DFT results

crystal, symmetry, functional, electron-phonon resistivity at 300 K [μΩ·cm]
AgAl3, P-6m2, GGA-PBEsol, 7